First-principles data

Within r2SCAN+U+rVV10, AgVCl<sub>5</sub> (C2/c, No. 15) is found to have a per-atom electron population of the occupied Ag(4d) states of 9.8, an Ag 4d-band center vs. VBM (occupied states) of -2.35 eV, a per-atom electron population of the occupied V(3d) states of 3.4, a V 3d-band center vs. VBM (occupied states) of -3.34 eV, a per-atom electron population of the occupied Cl(3p) states of 5.4 and a Cl 3p-band center vs. VBM (occupied states) of -3.09 eV.